Calculated properties

With PBEsol on HSE06 geometries, we obtain for Ti_Hf–H_i in monoclinic HfO2 (q = 0, S = 1/2, approximately C1 symmetry) a net spin on all the H atoms of 0.01 electrons, a net spin on all the Hf atoms of 0.06 electrons, a net spin on all the O atoms of 0.11 electrons and a net spin on all the Ti atoms of 0.82 electrons.

Calculations on N_O–H_i in quartz (SiO2) [P3221, No. 154] (q = -1, S = 1/2, approximately C1 symmetry) with DFT-HSE06 (remark: this charge is never the stable one) yield a net spin on all the H atoms of 0.28 electrons, a net spin on all the N atoms of 0.08 electrons, a net spin on all the O atoms of 0.32 electrons and a net spin on all the Si atoms of 0.32 electrons.